DFT results

Ba₇Ca in Fm3̄m by r2SCAN -> ⟨V_Bader⟩(Ba) 60.5 Å^3, ⟨V_Bader⟩(Ca) 86.3 Å^3
Y₂In₃ in Fdd2 by r2SCAN -> width of the photon-energy range with hyperbolic dispersion 0.00 eV, interband ε2 averaged over 800–2500 nm 36
BaCaZr₂O₆ in P4/mmm by r2SCAN -> m*_DOS (electrons) 1.5 m0, electron effective density of states (Nc) at 300 K 4.4e+19 cm⁻³, energy separation to the next conduction band 0.00 eV, effective mass of holes 2.0 m0, density-of-states mass md* for holes 6.1 m0, 300 K effective density of valence-band states NV 3.7e+20 cm⁻³
CaCd₂Cl₆ in R3 by r2SCAN+rVV10 -> m*_DOS (electrons) 0.47 m0, electron effective density of states (Nc) at 300 K 8e+18 cm⁻³, energy separation to the next conduction band 1.65 eV, effective mass of holes 6.3 m0, density-of-states mass md* for holes 15 m0, 300 K effective density of valence-band states NV 1.4e+21 cm⁻³
Sr₂FeCuSn₄ in Amm2 by r2SCAN -> ħω_p 2.45 eV, r.m.s. Fermi speed 3.74 ×10⁵ m/s, product of electrical resistivity ρ and carrier mean free path λ 32.9 ×10⁻¹⁶ Ω m², plasma frequency along the direction where it is lowest 1.51 eV, highest plasma frequency ωp in any direction 3.20 eV, ρ0λ along the best axis 19.4 ×10⁻¹⁶ Ω m²
Fr₂CrSe₂ in Ibam by r2SCAN+rVV10 -> Vzz(Se) -6.01 ×10²¹ V/m², electric field gradient asymmetry η at the selenium nucleus 0.75
CuGa2 in Fm-3m by r2SCAN -> Cu–Ga nearest-neighbor distance 2.49 angstrom
Nb₂V₃Mn in P6₃/mmc by r2SCAN -> ħω_p 2.72 eV, r.m.s. Fermi speed 2.91 ×10⁵ m/s, product of electrical resistivity ρ and carrier mean free path λ 20.4 ×10⁻¹⁶ Ω m², plasma frequency along the direction where it is lowest 2.59 eV, highest plasma frequency ωp in any direction 2.96 eV, ρ0λ along the best axis 18.3 ×10⁻¹⁶ Ω m²
HfTi₂Ru in P4/mmm by r2SCAN -> wavelength of the reflectance dip 400 nm, reflectivity at the dip 53 %
Sr3PdIn3Ge2 in P-62m by r2SCAN -> In–Ge nearest-neighbor distance 2.94 angstrom, Pd–In nearest-neighbor distance 2.94 angstrom, Sr–Pd nearest-neighbor distance 3.15 angstrom
ScFe6Sn6 in P6/mmm by r2SCAN -> ε″ (interband, 0.5 eV) 46, ε″ (interband, 0.75 eV) 49, ε″ (interband, 1 eV) 35, ε″ (interband, 1.25 eV) 31, ε″ (interband, 1.5 eV) 26, ε″ (interband, 2 eV) 23
Sc₄InGeN₂ in P6̄m2 by r2SCAN -> shear elastic modulus 81.4 GPa, E-modulus 199 GPa, lateral contraction ratio ν 0.22, crystal density 5.06 g cm⁻³, inverse volume compressibility 119 GPa, AU 0.01
NiIr in Cm by r2SCAN -> density of states at the Fermi level with spin-orbit coupling 1.26 per eV per atom, cohesive energy with SOC 5.44 eV/atom
Pu(SO₄)(TeO₃) in P2₁/c by r2SCAN+rVV10 -> absolute difference between majority- and minority-spin VBM energies 0.61 eV, E_CBM(opposite spin) − E_CBM 0.97 eV
BaSrCuO3 in C2/m by r2SCAN+U -> formation energy from the elements -2.30 eV/atom
Sr2Mg4Ga3Al in P-4m2 by r2SCAN -> ⟨V_Bader⟩(Sr) 21.6 Å^3, ⟨V_Bader⟩(Mg) 9.1 Å^3, ⟨V_Bader⟩(Ga) 43.2 Å^3, ⟨V_Bader⟩(Al) 35.8 Å^3